First-principles data

Within PBEsol, In2Sc3N5 [Immm] is found to have a hole mass (harmonic mean over directions) of 0.444 m_e.